Formula & Symmetry & Case & Method & Remark & Result \\
\hline
orthorhombic Ta2O5 & Pbam & -1% biaxial strain in the (001) plane & DFT (PBEsol) & - & longest O–X distance (X = first-shell neighbor) 2.034 Å; out-of-plane strain normal to (001) -0.351 % \\
monoclinic Y2Si2O7 & P2_1/m & +2% uniaxial strain along [100] & DFT (PBEsol) & - & longest O–X distance (X = first-shell neighbor) 1.693 Å; average transverse strain -0.613 % \\
SiTeO4 & Cmmm & - & DFT (PBE) & - & longest O–X distance (X = first-shell neighbor) 1.885 Å \\
monoclinic ordered Hf0.5Ti0.5O2 & Cm & -1% uniaxial strain along [010] & DFT (PBE) & - & longest O–X distance (X = first-shell neighbor) 2.357 Å; average transverse strain 0.273 % \\
orthorhombic ordered Ba0.5Sr0.5TiO3 & Amm2 & -2.4% biaxial strain in the (001) plane & DFT (PBEsol) & - & longest O–X distance (X = first-shell neighbor) 2.066 Å; out-of-plane strain normal to (001) 1.582 % \\
orthorhombic ordered Sr0.5Ca0.5TiO3 & Cmmm & -1% biaxial strain in the (001) plane & DFT (r2SCAN) & - & longest O–X distance (X = first-shell neighbor) 1.969 Å; out-of-plane strain normal to (001) 0.724 % \\
orthorhombic SiO2 & Imma & +1.6% biaxial strain in the (100) plane & DFT (PBE) & - & longest O–X distance (X = first-shell neighbor) 1.634 Å \\
orthorhombic Cu2NiO4 & Imma & - & DFT (PBE) & - & longest O–X distance (X = first-shell neighbor) 1.985 Å \\
orthorhombic ordered SrZr0.5Hf0.5O3 & Amm2 & at 2 GPa & DFT (PBE) & - & longest O–X distance (X = first-shell neighbor) 2.106 Å; relative volume change -1.317 % \\
monoclinic ordered CsO3I0.5Br0.5 & Cm & -3% biaxial strain in the (001) plane & DFT (PBEsol) & - & longest O–X distance (X = first-shell neighbor) 1.837 Å; out-of-plane strain normal to (001) 3.303 % \\
orthorhombic TaNb2VO10 & Amm2 & - & DFT (PBEsol) & - & longest O–X distance (X = first-shell neighbor) 1.998 Å \\
monoclinic GaAlO3 & Cm & -2.4% biaxial strain in the (100) plane & DFT (PBEsol) & - & longest O–X distance (X = first-shell neighbor) 2.044 Å; out-of-plane strain normal to (100) 2.839 % \\
orthorhombic ordered Sn0.5Ge0.5O2 & Cmmm & - & DFT (PBEsol) & - & longest O–X distance (X = first-shell neighbor) 2.079 Å \\
orthorhombic Fe3Ni3O8 & Imm2 & +1.6% uniaxial strain along [001] & DFT (PBEsol) & doubtful & longest O–X distance (X = first-shell neighbor) 2.010 Å; average transverse strain -0.641 % \\
orthorhombic Zn2SnO4 & Pbam & +0.5% biaxial strain in the (001) plane & DFT (r2SCAN) & - & longest O–X distance (X = first-shell neighbor) 2.133 Å; out-of-plane strain normal to (001) -0.426 % \\
orthorhombic TiV2NbO8 & Pmmm & -1.6% uniaxial strain along [100] & DFT (PBE) & - & longest O–X distance (X = first-shell neighbor) 2.013 Å; average transverse strain 0.510 % \\